Compound & Space group & Case & Theory & Remark & N(E) within ~0.4 eV of E_F [states/eV per atom] \\
\hline
monoclinic ordered HfS0.5Te1.5 & No. 6 & substitutional Sb on the Te site (Sb_Te) (site 2 of 3), on 1 of 12 sublattice sites & HSE03 & - & 0.200 \\
hexagonal Hg2Ca & No. 191 & neutral missing Ca atom (v_Ca), 36 atoms/cell & HSE03 & - & 0.433 \\
tetragonal Ta4ZrC5 & No. 139 & neutral missing Ta atom (v_Ta) (site 1 of 2), 50 atoms/cell & r2SCAN-L & - & 0.270 \\
Co2Ga3 & P-3m1 & neutral Co interstitial, 30-atom cell & r²SCAN & - & 0.663 \\
tetragonal RuCrNb2N2 & No. 99 & neutral Ru-on-Cr antisite defect (Ru_Cr), 24 atoms/cell & OFR2 & - & 0.686 \\
cubic RhV15 & No. 221 & substitutional W on the vanadium site (W_V) (site 4 of 4), on 1 of 30 sublattice sites & r2SCAN+SOC & - & 1.333 \\
tetragonal Ti2WHfO8 & No. 115 & substitutional N on the O site (N_O) (next to 1 Ti and 2 W), doped with 6.25% nitrogen & HISS & doubtful: the cell isn't fully relaxed & 0.054 \\
hexagonal SnGaCa & No. 194 & - & OFR2 & - & 0.172 \\